GeSb2Te4, sheet, -2% uniaxial strain along a shortest lattice vector by DFT-r2SCAN (remark: doubtful: the k-points may have missed a band edge, or a crossing of bands) → theoretical VBM–CBM gap 0.39 eV
bromine (Br) (I4/mmm) by r²SCAN+rVV10 → theoretical VBM–CBM gap 0.00 eV
cobalt(III) selenide (Co2Se3) (P2_1/m) by DFT-HSE06 → theoretical VBM–CBM gap 0.00 eV
Bi2NiV6 (P-62m) by DFT (LDA) → theoretical VBM–CBM gap 0.00 eV
VZrI6 (P-31m) by r²SCAN+rVV10 → theoretical VBM–CBM gap 0.68 eV
SnSi7C2Ge6 (R3m), +0.8% biaxial strain in the (0001) plane by DFT-r2SCAN → theoretical VBM–CBM gap 0.00 eV
Co3Ge (Cmcm), spins alternating (001) planes by DFT-PBEsol → theoretical VBM–CBM gap 0.00 eV
FeNi (Pm-3m) by DFT-PBEsol → theoretical VBM–CBM gap 0.00 eV